First-principles data

gaseous Nb(NEt2)2⁻ (triplet, anion of: bis(diethylamido)niobium) was studied in B2GP-PLYP-D3(BJ)//ωB97X-D3(BJ) (remark: spin-contaminated), where its electronic energy of the quintet relative to the triplet equals 0.19 eV. Within B2GP-PLYP-D3(BJ)//ωB97X-D3(BJ), gaseous WF2Cl⁻ (triplet, anion of: chlorodifluorotungsten) is found to have an electronic energy of the quintet relative to the triplet of 0.23 eV. Within ωB97M-V//ωB97X-D3(BJ), gaseous WH2Cl⁺ (triplet, cation of: chlorodihydridotungsten) is found to have an electronic energy of the quintet relative to the triplet of 0.31 eV. gaseous RhF(OH)⁺ (triplet, cation of: fluoro(hydroxo)rhodium) was studied in PBE0-D3(BJ)//ωB97X-D3(BJ), where its electronic energy of the quintet relative to the triplet equals 0.22 eV. gaseous OsH⁻ (triplet, anion of: osmium monohydride) was studied in PBE0-D3(BJ)//ωB97X-D3(BJ) (remark: a ground state's spin is unsure), where its electronic energy of the quintet relative to the triplet equals 0.16 eV. gaseous TaCl (name: tantalum monochloride) was studied in PBE0-D3(BJ)//ωB97X-D3(BJ) (remark: a ground state's spin is unsure), where its electronic energy of the quintet relative to the triplet equals -0.12 eV. gaseous IrF(NH2)⁺ (triplet, cation of: amidofluoroiridium) was studied in r2SCAN-D4//ωB97X-D3(BJ), where its electronic energy of the quintet relative to the triplet equals 0.40 eV. gaseous PdOBr⁺ (triplet, cation of: bromooxopalladium) was studied in ωB97M-V//ωB97X-D3(BJ) (remark: a ground state's spin is unsure; spin-contaminated), where its electronic energy of the quintet relative to the triplet equals 0.10 eV. Within PBE0-D3(BJ)//ωB97X-D3(BJ), gaseous CoHF⁺ (triplet, cation of: fluorohydridocobalt) is found to have an electronic energy of the quintet relative to the triplet of 0.15 eV. gaseous TiCp⁻ (triplet, anion of: (cyclopentadienyl)titanium) was studied in r2SCAN-D4//ωB97X-D3(BJ) (remark: a ground state's spin is unsure; an electronic state is unsure), where its electronic energy of the quintet relative to the triplet equals -0.15 eV. Within PBE0-D3(BJ)//ωB97X-D3(BJ), gaseous Mo(MeCp)⁺ (triplet, cation of: (methylcyclopentadienyl)molybdenum) is found to have an electronic energy of the quintet relative to the triplet of 0.21 eV. gaseous Ru(iPrCp)⁻ (triplet, anion of: (isopropylcyclopentadienyl)ruthenium) was studied in r2SCAN-D4//ωB97X-D3(BJ) (remark: a ground state's spin is unsure), where its electronic energy of the quintet relative to the triplet equals 0.01 eV.